DFT results

| Compound | Space group | Case | Method | Remark | Result |
|---|---|---|---|---|---|
| CdI2-type FeBr2 | P-3m1 | sheet, 2 layers | rev-vdW-DF2 | - | density of states N(E) averaged over approximately E<sub>F</sub> ± 0.2 eV 0.941 states/eV per atom; spin polarisation near the Fermi level -100 %; highest spin moment of any atom 3.452 μ_B |
| MnP-type palladium monosilicide (010) | Pnma, No. 62 | 6.9-Å-thick slab | DFT (LDA) | - | density of states N(E) averaged over approximately E<sub>F</sub> ± 0.2 eV 0.370 states/eV per atom |
| 2H-tantalum disulfide | P6<sub>3</sub>/mmc, No. 194 | ultrathin sheet, 2L | DFT (LDA) | - | density of states N(E) averaged over approximately E<sub>F</sub> ± 0.2 eV 0.750 states/eV per atom |
| orthorhombic LaPt<sub>2</sub>GeSi | Pmm2, No. 25 | - | DFT (PBEsol) | - | density of states N(E) averaged over approximately E<sub>F</sub> ± 0.2 eV 0.542 states/eV per atom; modulus of rigidity (Hill average) 44.64 GPa; Young's modulus (Voigt–Reuss–Hill average) 121.8 GPa |
| orthorhombic NiFe (001) | Pmma, No. 51 | 4.3-Å-thick slab | DFT (PBEsol) | - | density of states N(E) averaged over approximately E<sub>F</sub> ± 0.2 eV 0.691 states/eV per atom; spin polarisation near the Fermi level -50.74 %; highest spin moment of any atom 2.813 μ_B |
| VCr3B3C | Amm2 | (010) surface, 5.9 Å film | DFT (PBEsol) | doubtful | density of states N(E) averaged over approximately E<sub>F</sub> ± 0.2 eV 0.809 states/eV per atom |
| orthorhombic FeCoNi<sub>2</sub>B<sub>2</sub> (110) | Fmm2, No. 42 | 3.6-Å-thick slab | DFT (PBEsol) | - | density of states N(E) averaged over approximately E<sub>F</sub> ± 0.2 eV 0.843 states/eV per atom; spin polarisation near the Fermi level -44.54 %; highest spin moment of any atom 2.471 μ_B |
| Mo2ReS3Se3 | Cm, #8 | - | PBE+D3(BJ) | - | density of states N(E) averaged over approximately E<sub>F</sub> ± 0.2 eV 0.463 states/eV per atom |
| hR6-calcium disilicide (11-20) | - | 5.8-Å-thick slab | RPBE | - | density of states N(E) averaged over approximately E<sub>F</sub> ± 0.2 eV 0.425 states/eV per atom |
| CoN | F-43m | (110) surface, 4.5 Å film | DFT (PBE) | - | density of states N(E) averaged over approximately E<sub>F</sub> ± 0.2 eV 0.692 states/eV per atom |
| PtZnGa8 | - | (010) film, about 12 Å thick (on the ordered crystal's own axes), with Si for the outermost Ga | PW91 | - | density of states N(E) averaged over approximately E<sub>F</sub> ± 0.2 eV 0.386 states/eV per atom |
| MgPb | P4/mmm | (110) surface, 15.7 Å film | DFT (PBE) | - | density of states N(E) averaged over approximately E<sub>F</sub> ± 0.2 eV 0.484 states/eV per atom |
| rock-salt zirconium nitride | Fm-3m, No. 225 | - | DFT (PBEsol) | - | density of states N(E) averaged over approximately E<sub>F</sub> ± 0.2 eV 0.337 states/eV per atom; average Fermi velocity 10.12 10⁵ m/s |
| orthorhombic CoNiAl<sub>2</sub> (001) | Cmcm, No. 63 | 4.1-Å-thick slab | DFT (PBE) | - | density of states N(E) averaged over approximately E<sub>F</sub> ± 0.2 eV 0.787 states/eV per atom; highest spin moment of any atom 0.000 μ_B |
| WGeSi | I4mm | (110) surface, 4.6 Å film | rev-vdW-DF2 | - | density of states N(E) averaged over approximately E<sub>F</sub> ± 0.2 eV 0.912 states/eV per atom |
| orthorhombic Ti<sub>2</sub>MoSi<sub>6</sub> (001) | C222, No. 21 | 12.9-Å-thick slab | DFT (LDA) | - | density of states N(E) averaged over approximately E<sub>F</sub> ± 0.2 eV 0.633 states/eV per atom |